Simulation summary

Mo(110) with a (2×1) overlayer of 0.5 ML O in threefold hollow sites, tricarbonyl(2,3-dimethylbutadiene)ruthenium adsorbed, A = 1.12 nm² per cell / transition-state theory on r2SCAN+rVV10 (remark: not checked against measurements; includes a rearrangement of the surface) / Arrhenius activation energy of molecular desorption (250 °C): 2.32 eV / log10 of the prefactor of molecular desorption in s⁻¹ (250 °C): 21.2 / log10 of the rate constant of molecular desorption in s⁻¹ (150 °C): -6.5 / log10 of the rate constant of molecular desorption in s⁻¹ (250 °C): -1.2 / log10 of the rate constant of molecular desorption in s⁻¹ (350 °C): 2.4 / log10 of the rate constant of molecular desorption in s⁻¹ (450 °C): 4.9
amorphous SiO$_{2}$ with 4.1×10¹⁴ OH/cm², tricarbonyl(1,3-cyclohexadiene)ruthenium adsorbed on a full inhibitor layer of butylphosphonic acid (bound by BuPO3H2 + OH* → PC4H10O3* + H2O; 3.4 per nm²), less one molecule per cell,, A = 1.45 nm² per cell / transition-state theory on rev-vdW-DF2//r2SCAN+rVV10 (remark: not checked against measurements; one patch of a glass that a learned potential made; the slab has a lower form; with estimated vibrations) / Arrhenius activation energy of molecular desorption (250 °C): 0.61 eV / log10 of the rate constant of molecular desorption in s⁻¹ (150 °C): 10.8 / log10 of the rate constant of molecular desorption in s⁻¹ (250 °C): 12.2 / log10 of the rate constant of molecular desorption in s⁻¹ (350 °C): 13.1
bare C54 TiSi$_{2}$(001) surface, MoCl5 adsorbed on a full inhibitor layer of butanethiol (bound by BuSH → C4H9S* + H*; 5.1 per nm²), A = 1.57 nm² per cell / transition-state theory on optB88-vdW//r2SCAN+rVV10 (remark: not checked against measurements; each molecule is taken to wait as the bound ion; the adsorbed precursor is ionized, so this holds only at about one per cell; the slab has a lower form; with estimated vibrations) / Arrhenius activation energy of molecular desorption (400 °C): 1.41 eV / log10 of the rate constant of molecular desorption in s⁻¹ (250 °C): 3.3 / log10 of the rate constant of molecular desorption in s⁻¹ (400 °C): 6.3 / log10 of the rate constant of molecular desorption in s⁻¹ (550 °C): 8.2
clean (111) facet of Cu, RuO4 adsorbed on a full inhibitor layer of ethanol (bound by EtOH → C2H5O* + ½ H2; 4.7 per nm²), A = 1.48 nm² per cell / transition-state theory on rev-vdW-DF2//r2SCAN+rVV10 (remark: not checked against measurements; the inhibitors move aside, over an unknown barrier; with estimated vibrations) / Arrhenius activation energy of molecular desorption (250 °C): 2.30 eV / log10 of the rate constant of molecular desorption in s⁻¹ (150 °C): -10.4 / log10 of the rate constant of molecular desorption in s⁻¹ (250 °C): -5.1 / log10 of the rate constant of molecular desorption in s⁻¹ (350 °C): -1.6